Computed values

formula & symmetry & system & method & remark & result \\
\hline
Ta4N3 & I4/mmm & C at a vacancy trap on the N sublattice, lowest in energy of the symmetry-distinct N sites, C–Ta coordination number 6 & RPBE on rescaled r2SCAN geometries & not checked against measurements & vacancy trapping energy of interstitial carbon neglecting zero-point energy (positive when trapping is favorable) 0.61 eV; energy released when the vacancy captures an interstitial C atom (positive if exothermic, with r²SCAN zero-point correction) 0.60 eV \\
amorphous HfO2 with a surface OH density of 6.7 nm⁻² & - & C atom (bonded to 3 H and N; one of 2 alike) of intact adsorbed SiH3(NMe2), surface coverage 0.84 nm⁻² & PBEsol ΔSCF on r2SCAN+rVV10 geometries & its lab check passed, but had no case like this; one small patch, and a learned potential made the glass & C 1s core ionization energy (relative to the vacuum level of the surface with no adsorbate, calibrated using one experimental peak) 290.38 eV \\
gas-phase dissociative ionization e⁻ + Si(nBu)F3 → SiF3⁺ + nBu + 2 e⁻ & - & - & CCSD(T)//ωB97X-D3(BJ) & not checked against measurements & thermodynamic threshold (T = 0 K) 13.32 eV \\
clean (100)-oriented copper surface & - & one impact of a neutral 25 eV Ar atom, θ = 0° from the surface normal, impact parameters b_1 = 0.95 Å and b_2 = 1.75 Å (both top-layer Cu), T_slab = 0 K, depth = 0 at the topmost host atom, negative above & r2SCAN molecular dynamics & one trajectory, not a mean & projectile kinetic energy at 35.8 fs 6.83 eV; projectile kinetic energy at 48.7 fs 3.55 eV; projectile kinetic energy at 87.3 fs 3.04 eV; projectile kinetic energy at 103.9 fs 3.29 eV; projectile kinetic energy at 120.1 fs 3.33 eV; projectile kinetic energy at 152.6 fs 3.31 eV \\
polar orthorhombic (Pca21) Hf0.5Zr0.5O2 with Zn on 6.25% of the cation sites and W on 6.25% of the cation sites & - & stress-free, one quasi-random Hf14Zr14Zn2W2O64 cell, uniform polarization reversal with oxygen crossing the cation planes, through Pbcm & r2SCAN & not checked against measurements & ΔE_sw (switching barrier) 142.8 meV per formula unit; energy of the polarization-reversed state with respect to the starting state, for a fixed dopant arrangement 3.3 meV per formula unit; spontaneous polarization P_s (half the switched charge along c) 71.0 μC/cm2 \\
lanthanum- and silicon-doped Pca2_1 HfO2 with the two dopants on 12.5% and 6.25% of the cation sites respectively and 3.12% of the O sites vacant for charge compensation & - & cell and ions relaxed to zero stress, single Hf26La4Si2O62 SQS cell & r2SCAN+rVV10 & not checked against measurements & calculated VBM–CBM gap (counting any defect levels) 4.62 eV \\
reaction RhCp(CO)2* → RhCp(CO)* + CO* on Rh(211) precovered with 1.7 (Cp) per nm² & - & cell cross-section 1.78 nm^2 & harmonic transition-state theory on RPBE//rev-vdW-DF2 & the layer rearranges into a higher form than its reference, and a lower one may exist; an adsorbate's ring lies on the surface, and has nearly left its metal; the search may have missed a lower arrangement of the layer; may be too fast, as any rise to the separated fragments isn't counted & log10 k_f(200 °C) in s⁻¹ 11.0; log10 k_f(300 °C) in s⁻¹ 11.4; log10 k_f(400 °C) in s⁻¹ 11.6 \\
bare AlN(10-10) & - & surface N atom (bonded to 3 Al, and to C of the adsorbate; 0.1 Å below the adsorbate-free surface's top heavy atom) beside intact adsorbed CoCp(CO)2, coverage 1.08 per nm² & r2SCAN ΔSCF on r2SCAN+rVV10 geometries & its lab check passed, but had no case like this & N 1s core ionization energy (relative to the vacuum level of the surface with no adsorbate, calibrated using one experimental peak) 402.51 eV; N 1s binding energy shift relative to the substrate peak 1.40 eV; initial-state term of ΔE_B(N 1s) relative to the substrate line 1.10 eV; ΔBE_final(N 1s) vs. substrate peak 0.30 eV \\
the reaction HfCp2* → Hf(cyclo[CCHCHCHCH])(Cp)* + H* on Hf/N-terminated HfN(100) & - & - & RPBE//rev-vdW-DF2 & this method puts whole depositions too far uphill & reaction energy for separately adsorbed reactants and products -0.68 eV \\
Os & P63/mmc & one nitrogen atom captured by a single vacancy, N coordinated by 3 Os, vacancy formation energy included, N from NH3 releasing H2 & r2SCAN & not checked against measurements & solution energy E_sol excluding zero-point energy 5.40 eV; ZPE-corrected solution energy 4.98 eV \\
OH-terminated α-cristobalite SiO2(101) with 4.9 OH nm⁻² as single silanols & - & reaction Al-O-H* + InMe3 → Al-O-InMe2* + CH4 (next cycle's ligand exchange; following O-H* + AlMe3 → O-AlMe2* + CH4 and then O-AlMe2* + H2O → O-AlMe(OH)* + CH4 and then O-AlMe(OH)* + H2O → O-Al(OH)2* + CH4; the grafted Al is bonded to one O and one OH of the surface), slab area 1.63 nm² per cell & transition-state theory on rev-vdW-DF2//r2SCAN+rVV10 & r2SCAN+rVV10 missed its lab check on barriers; the reference surface relaxed to a lower form; the starting fragment isn't quite the equation's & log10 of the rate constant (s⁻¹) for reaction from the adsorbed state at 100 °C 9.5; log10 of the rate constant (s⁻¹) for reaction from the adsorbed state at 200 °C 10.2; log10 of the rate constant (s⁻¹) for reaction from the adsorbed state at 300 °C 10.7; log10 of the rate constant (s⁻¹) for reaction from the adsorbed state at 400 °C 11.0 \\
MgO & Fm-3m & N on O's site next to a vacancy of Mg, charge +1, spin 1, about Cs symmetry, nucleus: Mg with 5 O at 1.94 to 2.16 Å and 1 N at 2.17 Å, 2.17 Å from the atom with the most spin & r2SCAN on HSE06 geometries & - & ²⁵Mg nuclear quadrupole coupling constant 3.64 MHz; atomic spin population (Voronoi partitioning) 0.024 electrons \\
wurtzite ZnO(10-10) slab with 11.9 hydrogen atoms adsorbed per square nanometer of its initially bare face & - & 1.34 nm^2 surface supercell & RPBE//r2SCAN+rVV10 & a rebuilt layer, which a real surface needn't reach & surface-modification-induced change in vacuum level relative to the electrostatic potential at the slab center -0.99 eV \\
Cl on the Co sublattice at the Σ5 (310)[001] symmetric tilt GB of CoSi2 with the fluorite structure & - & solute on the Co site 0.2 Å away from the interface plane, boundary area of 0.89 nm² per solute atom & r2SCAN & not checked against measurements & energy of the segregated solute minus that of the solute on a substitutional site in bulk CoSi2 -0.24 eV \\
ZnF2(110) & - & ligand transfer F* + SiHCl(CH3)2 → H* + SiFCl(CH3)2, which hands H to a top Zn atom (originally bonded to 5 F), 1.65 nm² cell & ωB97M-V//r2SCAN+rVV10 & not checked against measurements & pre-reaction adsorption energy, negative for a bound state -1.04 eV; net reaction energy including product desorption, relative to the separated reactants -0.02 eV; reaction energy from the separated reactants to the adsorbed products, before desorption -1.13 eV; desorption energy (E_des) of the gas-phase product 1.11 eV \\
A-type La2O3 & - & diffusion of interstitial B, path: the lowest for long-range travel within one plane, charge -1 & PBEsol & a change of spin could lower the barrier; not checked against measurements & diffusion energy barrier 1.12 eV \\
OH-terminated anatase TiO2(001) (4.7 terminal OH nm⁻²) & - & C atom (in C2H3O2; bonded to 3 H and C) of the adsorbed product of the step OH* + AcOH → OAc* + H2O, surface coverage 0.78 nm⁻² & r2SCAN ΔSCF on r2SCAN+rVV10 geometries & not checked against measurements; the real surface's full reconstruction is left out; the product may have lower forms & C 1s XPS chemical shift referenced to the C atom bonded to C and 3 H in the free AcOH molecule -1.08 eV; initial-state C 1s binding energy shift with respect to C bound to 3 H and another C in gaseous AcOH 0.31 eV; final-state contribution to the C 1s core-level shift relative to C bonded to 3 H and C in gas-phase AcOH -1.39 eV \\
amorphous oxide of Ga and Zn in the atomic ratio 1:5 & - & Zn atom (bonded to 4 O; 3.40 Å from the defect) at an O vacancy (charge +2; the missing O was bonded to 4 Zn; nearest metals Zn at 2.1 Å, Zn at 2.4 Å, Zn at 2.6 Å, Zn at 3.0 Å and Ga at 3.2 Å) & r2SCAN & not checked against measurements; a learned potential made the glass; includes a lasting rearrangement of the glass; without the cell's charged background, about 0.2 eV higher per unit of positive charge; with the core hole its sign may differ & Zn 1s binding energy shift without final-state effects, relative to the Zn average in the defect-free film 0.42 eV; initial-state zinc 1s core-electron binding energy minus that of the same atom without the defect 0.20 eV \\
α-Al2O3 & - & Sc substitutional on Al, spin magnetic moments of 1 and 0 μB in charge states +1 and 0, respectively & DD-r2SCAN & - & (+1/0) defect level above the top of the valence band 1.14 eV; (+1/0) defect level below the bottom of the conduction band 9.01 eV \\
bare rutile SnO2(110) & - & ordered monolayer of the phosphonic acid C11H26NO3P (R-PO(OH)2 → RPO3H* + H*, R = 11-aminoundecyl, H* on a surface anion), 3.11 molecules per nm², 2 per cell & rev-vdW-DF2 & this kind of calculation missed its lab check; sensitive to the slab's thickness; such tilts were far too large; a proton has passed between the heads, so the equation gives their average form & mean tilt angle θ of the tails relative to the surface normal 57 degrees \\
Si(110), with one H on each top Si atom & - & etch step Br2(g) → Br (held as an anion, near the surface but with no covalent bond to it) + Br (on the site's own Si and its neighbour Si), with the surface's Si-Si (the named bond) parted (the first reaction of Br2 near the Si-Si chain bond of (*Si)(*SiH)SiBr2; once the site has reacted with 1 HBr), 1.25 nm² cell & transition-state theory on HSE06-D3(BJ)//r2SCAN+rVV10 & r2SCAN+rVV10 missed its lab check on barriers; another bond may react more easily & log10 of the elementary-step rate per free surface site in s⁻¹ from the gas at p = 1 Torr and T = 25 °C -2.4; log10 of the elementary-step rate per free surface site in s⁻¹ from the gas at p = 1 Torr and T = 250 °C -0.5; log10 of the elementary-step rate per free surface site in s⁻¹ from the gas at p = 1 Torr and T = 600 °C 0.7; log10 of the rate constant in s⁻¹ for reaction from the adsorbed state at 25 °C 1.6; log10 of the rate constant in s⁻¹ for reaction from the adsorbed state at 250 °C 6.3; log10 of the rate constant in s⁻¹ for reaction from the adsorbed state at 600 °C 8.7 \\
short-circuited ZrB2(0001)/Pca2_1-ZrO2(001)/ZrB2(0001) heterostructure with each electrode terminated by its B plane & - & 8 cation monolayers, single-domain state, abrupt contacts to AlB2-type ZrB2 strained onto the film, P defined relative to centrosymmetric cubic fluorite & TASK on r2SCAN+rVV10 geometries & the same calculation in HSE06 missed its lab check & n-type SBH (polarization into the interface) 2.46 eV \\
Ge & Fd-3m & ordered alloy with Ga on 1 of 16 Ge sites, neutral Ge15Ga cell of symmetry R3m, in tension along [111], other stresses relaxed & r2SCAN & - & strain energy at 1% tensile strain 0.9 meV/atom; strain energy at 2.5% tensile strain 5.6 meV/atom; strain energy at 5% tensile strain 22.0 meV/atom; strain energy at 7.5% tensile strain 48.4 meV/atom; strain energy at 10% tensile strain 83.2 meV/atom; strain energy at 12.5% tensile strain 125.0 meV/atom \\
bare Ir(111) & - & reaction MoCl5 → MoCl4* + Cl* (dissociative adsorption), 1.02 nm² cell & transition-state theory on rev-vdW-DF2//r2SCAN+rVV10 & r2SCAN+rVV10 missed its lab check on barriers & log10 of the rate constant in s⁻¹ from the adsorbed state at 100 °C 10.8; log10 of the rate constant in s⁻¹ from the adsorbed state at 200 °C 11.2; log10 of the rate constant in s⁻¹ from the adsorbed state at 300 °C 11.5; log10 of the rate constant in s⁻¹ from the adsorbed state at 400 °C 11.7 \\
amorphous indium gallium zinc oxide with an atomic ratio of In:Ga:Zn = 4:1:1 & - & interstitial H (charge 0; as H on metal; nearest metals Zn at 1.8 Å, Zn at 2.3 Å, Zn at 2.3 Å, Ga at 2.3 Å and Ga at 2.5 Å) & HSE06 & not checked against measurements; a learned potential made the glass; the structure isn't a minimum in HSE06 & energy gained per defect on disproportionation into the two neighbouring charge states, positive if this form is never stable, hydride only at -1 2.20 eV \\
GaSb & F-43m & uniaxial strain ⊥ (110), zero transverse strain & r2SCAN & - & volume strain ε_V in tension at ε = 18% 18.0 %; volume strain ε_V in tension at ε = 21% 21.0 %; volume strain ε_V in tension at ε = 24% 24.0 %; volume strain ε_V in tension at ε = 27% 27.0 %; volume strain ε_V in tension at ε = 30% 30.0 % \\
Si2N2O & Cmc21 & N-on-O antisite defect, spin magnetic moments of 1 and 0 μB in charge states 0 and -1, respectively & HISS & such values missed their lab check & E_rel (q = 0, from the q = -1 geometry) 1.15 eV; HR factor, q = 0, starting at the q = -1 geometry 17; ħΩ (charge 0, 0/-1 configuration coordinate) 61 meV; E_rel (q = -1, from the q = 0 geometry) 1.18 eV; HR factor, q = -1, starting at the q = 0 geometry 17; ħΩ (charge -1, 0/-1 configuration coordinate) 62 meV \\
amorphous indium gallium zinc oxide with an atomic ratio of In:Ga:Zn = 3:1:1 & - & H atom (neighbours In at 1.83 Å (which has 5 O), In at 1.97 Å (4 O); nearest O at 2.79 and 2.79 Å) at an O vacancy holding one H (charge 0; as H on metal; the missing O was bonded to 3 In; nearest metals In at 2.0 Å, In at 2.1 Å, In at 2.1 Å, Ga at 3.5 Å and In at 3.8 Å) & HSE06 on r2SCAN geometries & a learned potential made the glass; it may ionize in a larger cell; this form is never the stable one in HSE06 & l = 0 component of the spin population in the atom's PAW augmentation sphere 0.023 electrons \\
amorphous oxide of Ga and Zn in the atomic ratio 1:2 & - & O atom (bonded to 1 Ga and 3 Zn; 2.86 Å from the defect) at an O vacancy holding two H (charge +2; as one H on metal and a hydroxyl; the missing O was bonded to 1 Ga and 3 Zn; nearest metals Ga at 1.7 Å, Zn at 2.1 Å, Zn at 2.3 Å, Zn at 2.9 Å and Ga at 3.4 Å) & r2SCAN & such values missed their lab check; a learned potential made the glass & electric quadrupole coupling constant C_Q of the O-17 nucleus 3.34 MHz; quadrupolar asymmetry parameter η_Q 0.84 \\
H/Si0.5Ge0.5(100)-(2×1) at a coverage of one H on each dimer atom & - & etch step (*Si)Si(OH)3 + H2O(g) → *SiH + Si(OH)4(g) (H2O breaking the last Si-Si back bond; once the site has reacted with 2 H2O), reactant geometry at the Si center: r(Si-O) = 1.63, 1.64, 1.64 Å, r(Si-Si) = 2.35 Å, the 2.35 Å bond dissociates, in-plane cell area 1.22 nm² & r2SCAN+rVV10 & not checked against measurements; one random arrangement of the alloy & pre-reaction adsorption energy (negative = favorable) -0.45 eV \\
monolayer of WSe2 & - & one impact of a neutral 5 eV H atom, incident along the normal, aimed at a point 0.1 Å from the highest W atom, on a line that passes 1.84 Å from Se at the top and 1.87 Å from Se at the top, slab at 0 K, depths below the host's highest atom, negative above it & r2SCAN molecular dynamics & one trajectory, not a mean & projectile kinetic energy at 0.3 fs 5.07 eV; projectile kinetic energy at 2.3 fs 5.08 eV; projectile kinetic energy at 4.3 fs 4.92 eV; projectile kinetic energy at 6.4 fs 4.45 eV; projectile kinetic energy at 8.6 fs 4.47 eV; projectile kinetic energy at 11.4 fs 0.06 eV \\
α-TeO2 & P41212 & Ir on Te's site, in the growth that favours it most, with chemical potentials relative to the elements of -0.66 eV for Ir and -0.97 eV for Te & r2SCAN with HSE06 band edges & not checked against measurements & formation energy at the VBM for charge state -4 14.76 eV; defect formation energy with E_F halfway between the VBM and CBM 2.75 eV \\